Simulation summary

Within DFT-PBE, ordered Sn0.25Si0.75O2 in C2, monoclinic (remark: doubtful) is found to have a hole effective mass mh* harmonically averaged over directions of 4.667 mₑ.